CsRbK4O2Cl2 (P4/m) was studied in optB88-vdW (remark: doubtful: the cell and its end members may not have kept one structure), where its mixing energy relative to RbK₂OCl and CsK₂OCl in the P4/mbm structure equals 2.530 meV/atom.